First-principles data

r2SCAN+rVV10 gives the reaction Si-C + CH3OH → Si-OCH3 + H-C of one molecule with one Si-C bond in amorphous hydrogenated silicon carbide (a-SiC:H) containing 42 at.% hydrogen (Si40C44H60 model) (at one 1.89 Å bond picked for a low product, with the attacked Si bonded to 4 C, and the leaving C to 1 H and 3 Si at angles of 84°, 113° and 116° to the bond, with the molecule beside it, before it reacts) (remark: the glass is a bond-switching model) a distance between the attacked Si and the leaving C of 1.89 Å, a Si–O_mol distance at the attacked Si of 4.96 Å, an O–H distance (O from the molecule, H the transferred atom) of 0.97 Å and a C(leaving)–H(transferred) distance of 5.04 Å.
r2SCAN+rVV10 gives the reaction Si-C + H2S → Si-SH + H-C of one molecule with one Si-C bond in H-free a-SiO_xC_y with 9 at.% C (cell composition Si42C10O64) (at one 1.97 Å bond picked for a low product, with the attacked Si bonded to 3 O and 1 C, and the leaving C to 4 Si at angles of 100°, 110° and 111° to the bond, with the molecule beside it, before it reacts) (remark: the glass is a bond-switching model) a distance between the attacked Si and the leaving C of 1.97 Å, a Si–S_mol distance at the attacked Si of 5.37 Å, a S–H distance (S from the molecule, H the transferred atom) of 1.34 Å and a C(leaving)–H(transferred) distance of 5.32 Å.
r2SCAN+rVV10 predicts that the reaction Si-CH3 + CH3OH → Si-OCH3 + CH4 of one molecule with one Si-CH3 bond in organosilicate glass (SiCOH) with CH3/Si = 1/3 (Si30C10O55H30 model) (at one 1.83 Å bond picked for a low product, with the attacked Si bonded to 3 O and 1 C, and the leaving C to 3 H and 1 Si at angles of 110°, 111° and 112° to the bond, with the molecule beside it, before it reacts) (remark: the glass is a bond-switching model) has a distance between the attacked Si and the leaving C of 1.83 Å, a Si–O_mol distance at the attacked Si of 4.85 Å, an O–H distance (O from the molecule, H the transferred atom) of 0.97 Å and a C(leaving)–H(transferred) distance of 3.48 Å.